Computed values

Compound	Symmetry	System	Theory	Remark	Result
Ir₂Rh₃Co₅	P3m1	iron incorporated on the cobalt sublattice (site 3 of 5), 20% Fe-doped	MS0	-	density of states within about 0.4 eV of the Fermi level 0.993 states/eV per atom; spin polarisation near the Fermi level -6.95 %; net spin moment of the cell 10.37 μB; largest spin moment on one atom 2.927 μB
AlPTe₂Se₂	P1	-	PBEsol	doubtful	hole mass (harmonic mean over directions) 0.522 m_e
TiNb₆Ga	Amm2	aluminum incorporated on the gallium sublattice, 1 out of 4	r²SCAN	-	substitution energy 0.10 eV
Nb₄IrPd₃Si₄	Pm	neutral palladium antisite on the niobium site (site 2 of 4), 24-atom supercell	LDA	-	density of states within about 0.4 eV of the Fermi level 0.536 states/eV per atom
YTi₂Ni₉	R-3m	-	SevenNet-l3i5 (machine-learned potential)	-	shear modulus (Hill average) 67.50 GPa; Young's modulus (Hill average) 179.9 GPa; elastic constant C11 283.0 GPa; elastic constant C12 142.8 GPa; elastic constant C13 119.3 GPa; elastic constant C33 286.5 GPa
orthorhombic perovskite zinc metagermanate	-	indium incorporated on the germanium sublattice, 1 out of 8	HISS	-	calculated widest gap near the Fermi level 4.272 eV; calculated gap between filled and empty levels 0.000 eV; net spin moment of the cell 1 μB; largest spin moment on one atom 0.209 μB
CoNiCuAl	F-43m	(110) surface, 6.0 Å film	PBEsol	-	work function 4.90 eV
Ni4Cu5	I4/mmm	-	HSE06	-	calculated band gap 0.00 eV
MgSc₂Se	R-3m	-	PET-OMat-S (machine-learned potential)	without LO-TO splitting	highest zone-center phonon 269 cm⁻¹
MgIr₄	I4/m	(110) surface plane, 17.2 Å thick film	HSEsol	-	work function 5.26 eV
LaRuFeSi₂	I-4m2	-	MACE-MPA-0 (machine-learned potential)	-	shear modulus (Hill average) 69.63 GPa; Young's modulus (Hill average) 175.0 GPa; elastic constant C11 208.7 GPa; elastic constant C12 86.53 GPa; elastic constant C13 82.28 GPa; elastic constant C33 166.2 GPa
ordered Sn₀.₅Ge₀.₁Si₀.₄	Cm	arsenic incorporated on the silicon sublattice (next to 4 Sn), 1 out of 12	LDA	-	calculated gap between filled and empty levels 0.000 eV